{"formula": "Cl atom elimination from TaCl₅ upon gas-phase electron capture to leave the TaCl₄⁻ anion", "xc": "r2SCAN-D4//ωB97X-D3(BJ)", "remark": "not checked against measurements; a ground state's spin is unsure", "thermochemical threshold E_th(0 K) [eV]": 2.07}
{"formula": "a-InGaZnO₄ at a low density of 5.24 g/cm³", "case": "O atom (neighbours Zn at 2.08 Å (which has 4 O), In at 2.16 Å (5 O), In at 2.17 Å (3 O), In at 2.28 Å (6 O); 3.81 Å from the defect) at an O vacancy holding one H (charge -1; as H on metal; the missing O was bonded to 2 In, 1 Ga and 1 Zn; nearest metals Zn at 1.8 Å, Ga at 1.9 Å, In at 2.0 Å, In at 2.6 Å and In at 3.8 Å)", "xc": "DFT-r2SCAN", "remark": "not checked against measurements; a learned potential made the glass; it may ionize in a larger cell; metals trap two of the electrons, and in HSE06 such forms are almost never as stable as charge +1; without the cell's charged background, about 0.2 eV higher per unit of positive charge; with the core hole its sign may differ", "O 1s binding energy shift without final-state effects, relative to the O average in the defect-free film [eV]": -0.24, "initial-state contribution to the O 1s binding energy shift, referenced to the same atom with no defect present [eV]": -0.47}
{"formula": "alpha-Al2O3", "sg": "R-3c", "case": "Br on O's site, net spin 0 μB at charge +5 and 1 μB at charge +4", "xc": "DD-r2SCAN", "remark": "it has rearranged away from the named sites; one charge is never the lowest (negative U); an unsure charge correction; such values missed their lab check", "emission FWHM at 0 K for electron capture in charge state +5 [eV]": 0.72}
{"formula": "CH₃CHOH* on CO-precovered Rh(111), 9.9 CO nm⁻²", "case": "1.01 nm² cell", "xc": "RPBE//rev-vdW-DF2", "remark": "the same calculation in rev-vdW-DF2 missed its lab check on clean surfaces; includes a transfer of charge that depends on the cell, and is probably overstated; it binds differently on the clean surface", "change in adsorption energy relative to the clean surface (positive = weaker binding) [eV]": -0.29}